DFT results

Formula & System & Method & Remark & Result \\
\hline
Cl-terminated Si(111) & reaction H(g) + Cl* → HCl(g) (abstraction by a radical) at a surface Si atom, 1.15 nm² cell & transition-state theory on r²SCAN+rVV10 & this method missed its lab check on barriers & base-10 logarithm of the per-site rate (s⁻¹, per free site) of barrier crossing from the gas at 1 Torr and 400 °C 4.7; base-10 logarithm of the per-site rate (s⁻¹, per free site) of barrier crossing from the gas at 1 Torr and 600 °C 5.1; base-10 logarithm of the per-site rate (s⁻¹, per free site) of barrier crossing from the gas at 1 Torr and 800 °C 5.3; base-10 logarithm of the per-site rate (s⁻¹, per free site) of barrier crossing from the gas at 1 Torr and 1000 °C 5.5 \\
SiO₂ (amorphous, OH surface density 4.1/nm²) & etch step (*O)SiF3 + PF5(g) → *OPF4 + SiF4(g) (PF5 breaking the last Si-O back bond; once the site has reacted with 2 HF), at the Si that starts bonded to F at 1.56, F at 1.57, F at 1.57 and O at 1.60 Å, whose 1.60 Å bond breaks, 1.45 nm² cell & transition-state theory on rev-vdW-DF2//r²SCAN+rVV10 & r2SCAN+rVV10 missed its lab check on barriers; one patch of a glass that a learned potential made; one site of one small amorphous model; the surface is metastable, as it has a lower form & log10 reaction rate (s⁻¹ per free site, from gas, 1 Torr, 25 °C) -17.5; log10 reaction rate (s⁻¹ per free site, from gas, 1 Torr, 250 °C) -10.2; log10 reaction rate (s⁻¹ per free site, from gas, 1 Torr, 600 °C) -6.2; log10 of the rate constant in s⁻¹ for reaction from the adsorbed state at 25 °C -11.0; log10 of the rate constant in s⁻¹ for reaction from the adsorbed state at 250 °C -1.6; log10 of the rate constant in s⁻¹ for reaction from the adsorbed state at 600 °C 3.3 \\